RhSr2O2S2 (#44), (001) biaxial strain, ε = +3%
functional: PBE
N(E) within ~0.2 eV of EF: 0.564 states/eV per atom
spin polarisation of the electronic states near the Fermi level: -58.17 %
largest on-site spin moment: 0.457 μB
energy relative to the unstrained structure: 15.04 meV/atom
mean biaxial stress (tension positive): 3.954 GPa

Hf2HF (#115), P = 6 GPa
functional: LDA
N(E) within ~0.2 eV of EF: 0.483 states/eV per atom
average Fermi velocity: 3.560 10⁵ m/s

SnSi7 (#146), with the lattice vectors of GeSi7
functional: PBEsol
N(E) within ~0.2 eV of EF: 0.146 states/eV per atom

Mn3SeTe2 (#44), with the lattice vectors of Zn3SeTe2
functional: PBE
N(E) within ~0.2 eV of EF: 0.612 states/eV per atom
spin polarisation of the electronic states near the Fermi level: -41.83 %
largest on-site spin moment: 4.622 μB

NbPI (#156)
functional: LDA
N(E) within ~0.2 eV of EF: 1.009 states/eV per atom
average Fermi velocity: 2.986 10⁵ m/s

Ru3MoZr2Si3 (#38), (001) biaxial strain, ε = +0.75%
functional: PBEsol
N(E) within ~0.2 eV of EF: 0.600 states/eV per atom
energy relative to the unstrained structure: 1.802 meV/atom
mean biaxial stress (tension positive): 2.678 GPa

Nb2TaCN2 (#71)
functional: PBEsol
N(E) within ~0.2 eV of EF: 0.437 states/eV per atom

ZrHf2CN2 (#44)
functional: PBEsol
N(E) within ~0.2 eV of EF: 0.268 states/eV per atom

IrPdGe (#194), P = 16 GPa
functional: PBEsol+SOC
N(E) within ~0.2 eV of EF: 0.504 states/eV per atom

SnAl2PbO6 (#155)
functional: PBEsol
N(E) within ~0.2 eV of EF: 0.083 states/eV per atom

Mo2WTa2 (#107), (001) biaxial strain, ε = +0.75%
functional: PBEsol
N(E) within ~0.2 eV of EF: 0.509 states/eV per atom
energy relative to the unstrained structure: 2.379 meV/atom
mean biaxial stress (tension positive): 3.592 GPa

SnCu2Ag (#6), +1.6% strain along the [010] axis, no transverse cell relaxation
functional: LDA
N(E) within ~0.2 eV of EF: 0.240 states/eV per atom
energy relative to the unstrained structure: 2.010 meV/atom
applied uniaxial stress (σ > 0 for tension): 2.810 GPa

delta1-MoN
functional: PBE
N(E) within ~0.2 eV of EF: 0.531 states/eV per atom
average Fermi velocity: 6.408 10⁵ m/s

Nb2W (#164)
functional: PBEsol
N(E) within ~0.2 eV of EF: 0.892 states/eV per atom

Mg2Ni3P (R-3m), +0.5% uniaxial strain along [0001]
functional: PW91
N(E) within ~0.2 eV of EF: 0.520 states/eV per atom

Pd6GeBi (R-3m), +3% biaxial strain in the (0001) plane, other dimensions held
functional: r2SCAN
N(E) within ~0.2 eV of EF: 0.560 states/eV per atom
energy relative to the unstrained structure: 26.16 meV/atom
mean biaxial stress (tension positive): 8.055 GPa